DFT results

- 4H-SiC in P63mc, Zr on C's site, 4H polytype, quasi-cubic (k) C site, charge +1, 1 unpaired electron, Zr relaxed off the site, no free-carrier scattering, 1e20 defects/cm³, averaged over directions: r²SCAN + T-matrix and Boltzmann transport (remark: this method missed its lab check on dopants that give free carriers; leaves out scattering by the defect's spin or reorientation) lattice thermal conductivity at 300 K (with only the defect's mass change) 177 W/(m K)